Computed values

Crystal & Symmetry & Case & Method & Remark & Result \\
\hline
rock salt AlN with Ge on 18.8% of the cation sites and compensating vacancies on 6.25% of the cation sites & - & stress-free, one quasi-random Al36Ge9N48 cell & LDA & the same calculation in HSE06 missed its lab check & calculated band gap (counting any defect levels) 2.5 eV \\
wurtzite Ga$_{0.75}$Sc$_{0.25}$N doped with 50% Al on the cation sites & - & fully relaxed, single Al$_{24}$Sc$_{12}$Ga$_{12}$N$_{48}$ SQS & PBEsol & the same calculation in HSE06 missed its lab check & calculated band gap (counting any defect levels) 3.3 eV \\
polar Pca2₁ ZrO$_2$ with cation-site fractions of 12.5% Y and 6.25% Mo & - & unstressed, one Zr$_{26}$Y$_4$Mo$_2$O$_{64}$ SQS, uniform polarization inversion, polar → tetragonal → reversed polar & HSE06 on r2SCAN+rVV10 geometries & - & calculated band gap (at the transition state) 3.2 eV \\
polar o-ZrO$_2$ with 12.5% of the cations replaced by Sn & - & unstressed, a single quasi-random Zr$_{28}$Sn$_4$O$_{64}$ supercell, uniform P reversal in which polar and spacer layers trade places & HSE06 on r2SCAN+rVV10 geometries & another path to the same state is lower & calculated band gap (at the transition state) 5.7 eV \\
polar Pca2₁ phase of ZrO$_2$ with 3.12 cat.% Ca and compensating vacancies on 1.56% of O sites & - & -1% biaxial strain relative to the polar phase's (111) plane, lowest-energy orientation for this phase, one Zr$_{31}$CaO$_{63}$ SQS cell & LDA & not checked against measurements & calculated band gap (counting any defect levels) 3.5 eV \\
wurtzite ZnO doped with 58.3% Mg on the cation sites & - & fully relaxed, single Mg$_{28}$Zn$_{20}$O$_{48}$ SQS & HSE06 & this method missed its lab check & calculated band gap (counting any defect levels) 3.9 eV \\
rhombohedral cadmium hafnate (CdHfO$_3$) & R3c, No. 161 & - & LDA & this method missed its lab check & calculated band gap 2.6 eV \\
Zn-Si codoped zincblende GaN with 4.17% and 4.17% of the cations replaced, respectively & - & fully relaxed, single Ga$_{44}$Zn$_2$Si$_2$N$_{48}$ SQS & PBEsol & the same calculation in HSE06 missed its lab check & calculated band gap (counting any defect levels) 1.2 eV \\
antipolar orthorhombic (Pbca) ZrO2 with La on 6.25% of the cation sites and compensating vacancies on 1.56% of the O sites, with the dopants filling adjacent cation planes in turn, normal to the polar phase's b axis & - & Zr$_{30}$La$_2$O$_{63}$ supercell, cell shape and volume relaxed to zero stress & HSE06 on r2SCAN+rVV10 geometries & not checked against measurements & calculated band gap (counting any defect levels) 5.2 eV \\
(Mg, Ta)-codoped w-AlN with Mg on 25% and Ta on 12.5% of cation sites & - & (0001) film, equibiaxial strain +2%, one SQS realization, cell contents Al$_{30}$Mg$_{12}$Ta$_6$N$_{48}$ & HSE06 on r2SCAN+rVV10 geometries & this method missed its lab check & calculated band gap (counting any defect levels) 2.9 eV \\
Sc/Ta co-doped tetragonal ZrO$_2$ (P42/nmc) with 6.25% Sc and 6.25% Ta on the cation sites & - & fully relaxed, single Zr$_{28}$Sc$_2$Ta$_2$O$_{64}$ SQS & HSE06 & not checked against measurements & calculated band gap (counting any defect levels) 5.6 eV \\
polar orthorhombic (Pca21) Hf0.5Zr0.5O2 with Nb on 12.5% of the cation sites and N on 6.25% of the anion sites & - & stress-free, one quasi-random Hf14Zr14Nb4O60N4 cell, uniform polarization reversal with the polar and spacer layers swapping roles & HSE06 on r2SCAN+rVV10 geometries & another path to the same state is lower & calculated band gap (at the transition state) 4.0 eV \\